First-principles data

H_ad on the Si-terminated CoSi₂(111) slab already carrying 9.9 Cl adatoms per nm², cell cross-section 1.12 nm^2; rev-vdW-DF2 (remark: the surface itself rearranges; the layer has a lower arrangement that the search missed; may include a further rebuilding of the surface); closest H(ads)–Co(surf) contact 1.52 Å; closest H(ads)–Si(surf) contact 1.76 Å